First-principles data

[a collision-limit estimate on r²SCAN-D4//PBE0-D3(BJ) with Lindemann falloff] the gas-phase reaction Al(N(CH3)2)2F → Al(N(CH3)2)2 + F (remark: not checked against measurements): log10 of an upper bound on the rate constant in s⁻¹ (300 °C, in 100 Pa of N2) = -41.8
[a collision-limit estimate on ωB97M-V//PBE0-D3(BJ) with Lindemann falloff] gas-phase reaction Zn(C2H5)(dmap) → Zn(dmap) + C2H5, dmap: 1-dimethylamino-2-propoxide (remark: not checked against measurements): log10 of an upper bound on the rate constant in s⁻¹ (300 °C, in 100 Pa of N2) = -6.5
[a collision-limit estimate on PBE0-D3(BJ) with Lindemann falloff] gas-phase reaction Hf(N(CH3)2)4 → Hf(N(CH3)2)3 + N(CH3)2 (remark: not checked against measurements): log10 of an upper bound on the rate constant in s⁻¹ (300 °C, in 100 Pa of N2) = -14.4
[a collision-limit estimate on ωB97M(2)//PBE0-D3(BJ) with Lindemann falloff] gas-phase reaction Zn(C2H5)Cl → Zn(C2H5) + Cl (remark: not checked against measurements): log10 of an upper bound on the rate constant in s⁻¹ (300 °C, in 100 Pa of N2) = -24.4